Calculated properties

formula & space group & theory & remark & enthalpy of mixing ΔH$_{mix}$ from the P3m1 end members Pd$_{3}$AgCu$_{4}$In$_{4}$ and Pd$_{3}$AgAu$_{4}$In$_{4}$ [meV per atom] \\
\hline
Pd$_{3}$AgCuAu$_{3}$In$_{4}$ & P3m1 & DFT-PBEsol & doubtful: the cell and its end members may not have kept one structure & -7.652 \\